{"formula": "FeNi5", "sg": "P4/mmm", "xc": "PET-OMat-S (machine-learned potential)", "second-order elastic constant C44 [GPa]": 123.3, "Poisson's ratio (Hill)": 0.292, "vL (polycrystal) [km s⁻¹]": 5.840, "S-wave velocity of the polycrystalline material [km s⁻¹]": 3.163, "Debye temperature from elastic constants [K]": 473.9}
{"formula": "tetragonal PtCu8", "sg": "#139", "xc": "PET-OMat-S (machine-learned potential)", "second-order elastic constant C44 [GPa]": 76.66, "Poisson's ratio (Hill)": 0.349, "vL (polycrystal) [km s⁻¹]": 4.577, "S-wave velocity of the polycrystalline material [km s⁻¹]": 2.206, "Debye temperature from elastic constants [K]": 319.9}
{"formula": "L12 ZrIr3", "sg": "Pm-3m", "xc": "DFT (PBEsol)", "second-order elastic constant C44 [GPa]": 220.5, "Poisson's ratio (Hill)": 0.266, "vL (polycrystal) [km s⁻¹]": 5.358, "S-wave velocity of the polycrystalline material [km s⁻¹]": 3.026, "Debye temperature from elastic constants [K]": 404.3}
{"formula": "tetragonal Co4CuIn3", "sg": "#123", "xc": "PET-OMat-S (machine-learned potential)", "second-order elastic constant C44 [GPa]": 75.79, "Poisson's ratio (Hill)": 0.335, "vL (polycrystal) [km s⁻¹]": 4.420, "S-wave velocity of the polycrystalline material [km s⁻¹]": 2.202, "Debye temperature from elastic constants [K]": 302.8}
{"formula": "Ca2InSbO6", "sg": "R3", "xc": "SevenNet-0+D3(BJ) (machine-learned potential)", "second-order elastic constant C44 [GPa]": 60.80, "Poisson's ratio (Hill)": 0.305, "vL (polycrystal) [km s⁻¹]": 6.333, "S-wave velocity of the polycrystalline material [km s⁻¹]": 3.356, "Debye temperature from elastic constants [K]": 475.4}
{"formula": "trigonal CdZn2Bi2", "sg": "#164", "xc": "PET-OMAD-S (machine-learned potential)", "second-order elastic constant C44 [GPa]": 14.31, "Poisson's ratio (Hill)": 0.388, "vL (polycrystal) [km s⁻¹]": 2.703, "S-wave velocity of the polycrystalline material [km s⁻¹]": 1.158, "Debye temperature from elastic constants [K]": 132.8}
{"formula": "tetragonal CsNa2AsSe4", "sg": "#121", "xc": "PET-OMat-S (machine-learned potential)", "second-order elastic constant C44 [GPa]": 6.51, "Poisson's ratio (Hill)": 0.309, "vL (polycrystal) [km s⁻¹]": 2.748, "S-wave velocity of the polycrystalline material [km s⁻¹]": 1.444, "Debye temperature from elastic constants [K]": 149.1}
{"formula": "Nb6C5N", "sg": "P-31m", "xc": "PET-OMAD-S (machine-learned potential)", "second-order elastic constant C44 [GPa]": 115.4, "Poisson's ratio (Hill)": 0.279, "vL (polycrystal) [km s⁻¹]": 7.767, "S-wave velocity of the polycrystalline material [km s⁻¹]": 4.303, "Debye temperature from elastic constants [K]": 644.6}
{"formula": "tetragonal AgFeRh4Al2", "sg": "#123", "xc": "MACE-MPA-0 (machine-learned potential)", "second-order elastic constant C44 [GPa]": 97.15, "Poisson's ratio (Hill)": 0.333, "vL (polycrystal) [km s⁻¹]": 5.517, "S-wave velocity of the polycrystalline material [km s⁻¹]": 2.760, "Debye temperature from elastic constants [K]": 379.9}
{"formula": "BaRhO6Br", "sg": "P312", "xc": "MACE-MPA-0+D3(BJ) (machine-learned potential)", "second-order elastic constant C44 [GPa]": 26.57, "Poisson's ratio (Hill)": 0.361, "vL (polycrystal) [km s⁻¹]": 4.217, "S-wave velocity of the polycrystalline material [km s⁻¹]": 1.966, "Debye temperature from elastic constants [K]": 264.0}
{"formula": "rhombohedral NaBe4P3", "sg": "#166", "xc": "SevenNet-l3i5 (machine-learned potential)", "second-order elastic constant C44 [GPa]": 30.08, "Poisson's ratio (Hill)": 0.289, "vL (polycrystal) [km s⁻¹]": 8.115, "S-wave velocity of the polycrystalline material [km s⁻¹]": 4.422, "Debye temperature from elastic constants [K]": 602.7}
{"formula": "HfPdAgAl", "sg": "F-43m", "xc": "r2SCAN meta-GGA", "second-order elastic constant C44 [GPa]": 56.99, "Poisson's ratio (Hill)": 0.409}
{"formula": "WNi4", "sg": "I4/m", "xc": "PET-OMat-S (machine-learned potential)", "second-order elastic constant C44 [GPa]": 134.6, "Poisson's ratio (Hill)": 0.322, "vL (polycrystal) [km s⁻¹]": 5.358, "S-wave velocity of the polycrystalline material [km s⁻¹]": 2.748, "Debye temperature from elastic constants [K]": 404.1}
{"formula": "trigonal MgMn3SSe3", "sg": "#156", "case": "on the lattice of MgZn3SSe3", "xc": "PET-OMat-S (machine-learned potential)", "second-order elastic constant C44 [GPa]": 8.53, "Poisson's ratio (Hill)": 0.411, "vL (polycrystal) [km s⁻¹]": 4.292, "S-wave velocity of the polycrystalline material [km s⁻¹]": 1.668, "Debye temperature from elastic constants [K]": 196.4}
{"formula": "cubic LiScRhPt", "sg": "#216", "case": "on the lattice of MgScRhPt", "xc": "r2SCAN meta-GGA", "second-order elastic constant C44 [GPa]": 46.89, "Poisson's ratio (Hill)": 0.332, "vL (polycrystal) [km s⁻¹]": 3.954, "S-wave velocity of the polycrystalline material [km s⁻¹]": 1.984, "Debye temperature from elastic constants [K]": 262.8}
{"formula": "cubic ScCuZnAl", "sg": "#216", "xc": "r2SCAN meta-GGA", "second-order elastic constant C44 [GPa]": 77.05, "Poisson's ratio (Hill)": 0.282, "vL (polycrystal) [km s⁻¹]": 5.728, "S-wave velocity of the polycrystalline material [km s⁻¹]": 3.155, "Debye temperature from elastic constants [K]": 422.2}
{"formula": "cubic Co7Ni", "sg": "#225", "xc": "DFT (PBEsol)", "second-order elastic constant C44 [GPa]": 160.3, "max. atomic spin moment ms [Bohr magnetons]": 1.623, "Poisson's ratio (Hill)": 0.305, "vL (polycrystal) [km s⁻¹]": 6.271, "S-wave velocity of the polycrystalline material [km s⁻¹]": 3.323, "Debye temperature from elastic constants [K]": 507.1}
{"formula": "tetragonal ordered Mg0.5Cd0.5Y3In2", "sg": "#123", "xc": "MACE-MPA-0 (machine-learned potential)", "second-order elastic constant C44 [GPa]": 40.29, "Poisson's ratio (Hill)": 0.312, "vL (polycrystal) [km s⁻¹]": 3.884, "S-wave velocity of the polycrystalline material [km s⁻¹]": 2.032, "Debye temperature from elastic constants [K]": 226.0}
{"formula": "Cd4SnTe5", "sg": "I4/mmm", "xc": "MACE-MPA-0 (machine-learned potential)", "second-order elastic constant C44 [GPa]": 16.27, "Poisson's ratio (Hill)": 0.301, "vL (polycrystal) [km s⁻¹]": 3.154, "S-wave velocity of the polycrystalline material [km s⁻¹]": 1.681, "Debye temperature from elastic constants [K]": 180.7}
{"formula": "trigonal AgLi2LaBi2", "sg": "#164", "xc": "optB86b-vdW", "second-order elastic constant C44 [GPa]": 15.49, "Poisson's ratio (Hill)": 0.352, "vL (polycrystal) [km s⁻¹]": 2.900, "S-wave velocity of the polycrystalline material [km s⁻¹]": 1.385, "Debye temperature from elastic constants [K]": 160.8}
{"formula": "FeRhCo2", "sg": "P4/mmm", "xc": "PET-OMat-S (machine-learned potential)", "second-order elastic constant C44 [GPa]": 116.9, "Poisson's ratio (Hill)": 0.245}
{"formula": "rhombohedral Co2Cu3", "sg": "#166", "xc": "PET-OMat-S (machine-learned potential)", "second-order elastic constant C44 [GPa]": 51.97, "Poisson's ratio (Hill)": 0.323, "vL (polycrystal) [km s⁻¹]": 5.250, "S-wave velocity of the polycrystalline material [km s⁻¹]": 2.684, "Debye temperature from elastic constants [K]": 397.7}
{"formula": "U2Cu2In", "sg": "P4/mbm", "xc": "DFT (PBEsol)", "remark": "not the ground state", "second-order elastic constant C44 [GPa]": 54.22}
{"formula": "tetragonal W2NbGe2", "sg": "#127", "xc": "SevenNet-l3i5 (machine-learned potential)", "second-order elastic constant C44 [GPa]": 84.23, "Poisson's ratio (Hill)": 0.351, "vL (polycrystal) [km s⁻¹]": 4.999, "S-wave velocity of the polycrystalline material [km s⁻¹]": 2.393, "Debye temperature from elastic constants [K]": 314.6}
{"formula": "trigonal MoPtSe2Te2", "sg": "#164", "xc": "rVV10", "second-order elastic constant C44 [GPa]": 18.63, "Poisson's ratio (Hill)": 0.267}
{"formula": "rhombohedral W4C3", "sg": "#166", "xc": "MACE-MPA-0 (machine-learned potential)", "second-order elastic constant C44 [GPa]": 116.0, "Poisson's ratio (Hill)": 0.350, "vL (polycrystal) [km s⁻¹]": 5.247, "S-wave velocity of the polycrystalline material [km s⁻¹]": 2.519, "Debye temperature from elastic constants [K]": 376.6}
{"formula": "rhombohedral Sr2PtAl", "sg": "#160", "xc": "MACE-MPA-0 (machine-learned potential)", "second-order elastic constant C44 [GPa]": 7.24, "Poisson's ratio (Hill)": 0.327, "vL (polycrystal) [km s⁻¹]": 2.723, "S-wave velocity of the polycrystalline material [km s⁻¹]": 1.381, "Debye temperature from elastic constants [K]": 142.3}
{"formula": "tetragonal MgPd4Zn4", "sg": "#139", "xc": "PET-OMat-S (machine-learned potential)", "second-order elastic constant C44 [GPa]": 61.70, "Poisson's ratio (Hill)": 0.340, "vL (polycrystal) [km s⁻¹]": 4.409, "S-wave velocity of the polycrystalline material [km s⁻¹]": 2.174, "Debye temperature from elastic constants [K]": 294.7}
{"formula": "tetragonal Ce2CuO4", "sg": "#139", "xc": "MACE-MPA-0 (machine-learned potential)", "second-order elastic constant C44 [GPa]": 33.72, "Poisson's ratio (Hill)": 0.326, "vL (polycrystal) [km s⁻¹]": 5.457, "S-wave velocity of the polycrystalline material [km s⁻¹]": 2.776, "Debye temperature from elastic constants [K]": 389.7}
{"formula": "Cd3ZnS2Te2", "sg": "P3m1", "xc": "SevenNet-0 (machine-learned potential)", "second-order elastic constant C44 [GPa]": 9.52, "Poisson's ratio (Hill)": 0.372, "vL (polycrystal) [km s⁻¹]": 3.319, "S-wave velocity of the polycrystalline material [km s⁻¹]": 1.500, "Debye temperature from elastic constants [K]": 163.0}
{"formula": "Pt7Pd2", "sg": "P-31m", "xc": "EAM (force field)", "second-order elastic constant C44 [GPa]": 57.26, "Poisson's ratio (Hill)": 0.394, "vL (polycrystal) [km s⁻¹]": 4.334, "S-wave velocity of the polycrystalline material [km s⁻¹]": 1.811, "Debye temperature from elastic constants [K]": 247.8}
{"formula": "tetragonal Pt2AuAl", "sg": "#123", "xc": "MACE-MPA-0 (machine-learned potential)", "second-order elastic constant C44 [GPa]": 45.15, "Poisson's ratio (Hill)": 0.381, "vL (polycrystal) [km s⁻¹]": 3.818, "S-wave velocity of the polycrystalline material [km s⁻¹]": 1.676, "Debye temperature from elastic constants [K]": 225.3}